DFT results

DFT (PBE) run on Fe2YBGe (Cmcm, #63) finished: energy of formation = -0.37 eV per atom
DFT (PBEsol) run on Au2CuInSn4 (P2/m) finished: energy of formation = -0.10 eV per atom
MS2 run on ZrHfCaSrO6 (F-43m, #216) (remark: doubtful: it includes the strain energy of another functional's geometry) finished: energy of formation = -3.30 eV per atom
PET-OMat-S (machine-learned potential) run on Mn3HgTe4 (P-3m1, #164) finished: energy of formation = -0.14 eV per atom
SevenNet-l3i5+D3(BJ) (machine-learned potential) run on ScBe2N2Cl (P-6m2, #187) finished: energy of formation = -1.26 eV per atom
DFT-LDA run on Ni3IrGeSi3 (Pm, #6) finished: energy of formation = -0.57 eV per atom
PET-OMat-S (machine-learned potential) run on Sn2Cs2Br3I3 (Pmmm, #47) finished: energy of formation = -1.21 eV per atom
DFT (PBE) run on VNbLi8K2O10 (P1, #1) (remark: doubtful: it includes the strain energy of another functional's geometry) finished: energy of formation = -2.16 eV per atom